Simulation summary

monoclinic HLiO3PTl (C2, no. 5), Cl_O center, 4c lattice site at (0.15, 0.56, 0.59) in reduced coordinates; HSE06; (+/-) defect level above the top of the valence band: 3.35 eV; (+/-) defect level below the bottom of the conduction band: 1.78 eV
cubic Cu3La3Sb4 (I-43d, no. 220), Mg_Cu center; HSE06; (+/0) defect level above the top of the valence band: 0.54 eV; (+/0) defect level below the bottom of the conduction band: 0.00 eV
PbSb2O6-type CaO6Sb2, La_Ca center; HSE06 (remark: further charges may be stable); (+/0) defect level above the top of the valence band: 4.71 eV; (+/0) defect level below the bottom of the conduction band: 0.07 eV
Mg3Sb2 (P-3m1), interstitial Li; r2SCAN+rVV10 with HSE06 band edges; (+/0) defect level above the top of the valence band: 0.62 eV; (+/0) defect level below the bottom of the conduction band: 0.00 eV
orthorhombic InS3Sb (Pnma, no. 62), N_S center, 4c lattice site at (0.31, 0.25, 0.21) in reduced coordinates; r2SCAN+rVV10 with HSE06 band edges; (3+/-) defect level above the top of the valence band: 0.74 eV; (3+/-) defect level below the bottom of the conduction band: 1.40 eV
MgZnS2 (Pmc21), Fe on Mg's site; HSE06; (+/0) defect level above the top of the valence band: 0.97 eV; (+/0) defect level below the bottom of the conduction band: 2.92 eV; (0/-) defect level above the top of the valence band: 3.78 eV; (0/-) defect level below the bottom of the conduction band: 0.10 eV
monoclinic Ga2O4Sr (P21/c, no. 14), F_O center, 4e site (0.19, 0.72, 0.42); r2SCAN with HSE06 band edges; (+/0) defect level above the top of the valence band: 3.75 eV; (+/0) defect level below the bottom of the conduction band: 0.78 eV
Ba2BiSbO6 (R-3), Sb on Bi's site; HSE06; (2+/0) defect level above the top of the valence band: 1.52 eV; (2+/0) defect level below the bottom of the conduction band: 1.34 eV; (0/2-) defect level above the top of the valence band: 2.59 eV; (0/2-) defect level below the bottom of the conduction band: 0.28 eV
orthorhombic Cd2HgSSe2 (Cmc21, no. 36), Li_Hg center; r2SCAN+rVV10 with HSE06 band edges; (0/-) defect level above the top of the valence band: 0.04 eV; (0/-) defect level below the bottom of the conduction band: 1.16 eV
tetragonal CdTe2Zn (P-4m2, no. 115), V_Te center; r2SCAN+rVV10 with HSE06 band edges; (2+/0) defect level above the top of the valence band: 0.56 eV; (2+/0) defect level below the bottom of the conduction band: 1.26 eV; (0/2-) defect level above the top of the valence band: 1.58 eV; (0/2-) defect level below the bottom of the conduction band: 0.23 eV
Cu6TaNbSe8 (F-43m), Nb vacancy; HSE06 (remark: further charges may be stable); (0/-) defect level above the top of the valence band: 0.87 eV; (0/-) defect level below the bottom of the conduction band: 1.43 eV; (-/2-) defect level above the top of the valence band: 1.60 eV; (-/2-) defect level below the bottom of the conduction band: 0.70 eV
trigonal BaGeO6Te (P312, no. 149), Te_Ge center; r2SCAN with HSE06 band edges (remark: further charges may be stable); (2+/0) defect level above the top of the valence band: 3.14 eV; (2+/0) defect level below the bottom of the conduction band: 1.89 eV
triclinic Ca5Ge3O11 (P-1, no. 2), V_O center, 2i position, fractional coordinates 0.29, 0.99, 0.1; r2SCAN with HSE06 band edges (remark: further charges may be stable); (2+/0) defect level above the top of the valence band: 2.90 eV; (2+/0) defect level below the bottom of the conduction band: 2.30 eV
C8H4F3N (P21/c), H vacancy, site 4e at 0.1 0.15 0.89; r2SCAN+rVV10 with HSE06 band edges; (+/0) defect level above the top of the valence band: 2.36 eV; (+/0) defect level below the bottom of the conduction band: 2.41 eV; (0/-) defect level above the top of the valence band: 4.42 eV; (0/-) defect level below the bottom of the conduction band: 0.35 eV
pyrite-type O2Sn (Pa-3, no. 205), vanadium-for-Sn substitution; r2SCAN with HSE06 band edges (remark: further charges may be stable); (+/0) defect level above the top of the valence band: 1.64 eV; (+/0) defect level below the bottom of the conduction band: 0.93 eV
orthorhombic AgAuBa4O6 (Cmcm, no. 63), V_Au center; HSE06; (2+/+) defect level above the top of the valence band: 0.23 eV; (2+/+) defect level below the bottom of the conduction band: 2.83 eV; (+/0) defect level above the top of the valence band: 0.67 eV; (+/0) defect level below the bottom of the conduction band: 2.39 eV; (0/-) defect level above the top of the valence band: 1.23 eV; (0/-) defect level below the bottom of the conduction band: 1.83 eV
monoclinic O6PbTi2 (C2/m, no. 12), Nb_Ti center; HSE06; (+/0) defect level above the top of the valence band: 2.22 eV; (+/0) defect level below the bottom of the conduction band: 0.00 eV
Fr2ZrW3O12 (C2), Zr vacancy; HSE06; (0/-) defect level above the top of the valence band: 2.05 eV; (0/-) defect level below the bottom of the conduction band: 2.34 eV
orthorhombic CdP2, Ge_P center, Wyckoff position 4a (0.12, 0.44, 0.35); HSE06; (+/0) defect level above the top of the valence band: 0.17 eV; (+/0) defect level below the bottom of the conduction band: 1.94 eV; (0/-) defect level above the top of the valence band: 0.72 eV; (0/-) defect level below the bottom of the conduction band: 1.40 eV
orthorhombic Mg3N4W (Pmn21, no. 31), N_i center; DD-RSH-CAM (remark: further charges may be stable); (0/-) defect level above the top of the valence band: 3.58 eV; (0/-) defect level below the bottom of the conduction band: 1.99 eV; (-/3-) defect level above the top of the valence band: 4.76 eV; (-/3-) defect level below the bottom of the conduction band: 0.81 eV
hexagonal La2O3 (P-3m1, no. 164), Si_La-Hf_La complex; PBE0 (remark: the host may rearrange around Hf_La–Si_La(0)); (2+/0) defect level above the top of the valence band: 4.85 eV
monoclinic P2S6Sr2 (P21/c, no. 14), V_S center, 4e site (0.36, 0.5, 0.26); HSE06; (2+/+) defect level above the top of the valence band: 0.31 eV; (2+/+) defect level below the bottom of the conduction band: 3.96 eV; (+/0) defect level above the top of the valence band: 0.70 eV; (+/0) defect level below the bottom of the conduction band: 3.58 eV
monoclinic AlNbO4, Mg_Al center; DD-RSH-CAM (remark: further charges may be stable); (0/-) defect level above the top of the valence band: 2.57 eV; (0/-) defect level below the bottom of the conduction band: 3.66 eV
h-BN (P63/mmc, no. 194), C_B center; PBE0; (+/0) defect level above the top of the valence band: 4.00 eV; (0/-) defect level above the top of the valence band: 5.77 eV